Calculated properties

At the r²SCAN level, Ca4Cu2Al3 in C2/m, #12 shows a reflectivity (450 nm) of 53 %, a reflectivity (550 nm) of 60 %, a reflectivity (633 nm) of 65 % and a reflectivity (650 nm) of 66 %. According to r²SCAN, Mg7Pd2Zn in P3m1 has a reflectivity (450 nm) of 71 %, a reflectivity (550 nm) of 79 %, a reflectivity (633 nm) of 75 % and a reflectivity (650 nm) of 73 %. According to r2SCAN+rVV10, NbTeSe in P3m1 has a reflectivity (450 nm) of 34 %, a reflectivity (550 nm) of 33 %, a reflectivity (633 nm) of 38 % and a reflectivity (650 nm) of 39 %. At the r²SCAN level, Mo2Rh2Pt5 in C2/m, #12 shows a reflectivity (450 nm) of 71 %, a reflectivity (550 nm) of 71 %, a reflectivity (633 nm) of 72 % and a reflectivity (650 nm) of 72 %. According to r²SCAN, Ba2Cu12Zn5 in R-3m has a reflectivity (450 nm) of 59 %, a reflectivity (550 nm) of 69 %, a reflectivity (633 nm) of 76 % and a reflectivity (650 nm) of 77 %. According to r²SCAN, LaGa2Ge in P4/mmm, #123 has a reflectivity (450 nm) of 72 %, a reflectivity (550 nm) of 75 %, a reflectivity (633 nm) of 72 % and a reflectivity (650 nm) of 71 %. According to r²SCAN, Y2Ir3Si5 in Ibam, #72 has a reflectivity (450 nm) of 39 %, a reflectivity (550 nm) of 38 %, a reflectivity (633 nm) of 42 % and a reflectivity (650 nm) of 44 %. According to r2SCAN+rVV10, LaYAsTe in R3m has a reflectivity (450 nm) of 31 %, a reflectivity (550 nm) of 27 %, a reflectivity (633 nm) of 21 % and a reflectivity (650 nm) of 19 %. According to r²SCAN, Y3Sc3ReTe2 in P-62m, #189 has a reflectivity (450 nm) of 42 %, a reflectivity (550 nm) of 49 %, a reflectivity (633 nm) of 52 % and a reflectivity (650 nm) of 53 %. According to r²SCAN, Au2CuAl in I-4m2, #119 has a reflectivity (450 nm) of 58 %, a reflectivity (550 nm) of 65 %, a reflectivity (633 nm) of 69 % and a reflectivity (650 nm) of 69 %. At the r²SCAN level, Fe6GaSi in P4/mmm shows a reflectivity (450 nm) of 54 %, a reflectivity (550 nm) of 65 %, a reflectivity (633 nm) of 68 % and a reflectivity (650 nm) of 67 %. At the r²SCAN level, SrPdAl in Pbcm, #57 shows a reflectivity (450 nm) of 55 %, a reflectivity (550 nm) of 60 %, a reflectivity (633 nm) of 60 % and a reflectivity (650 nm) of 60 %.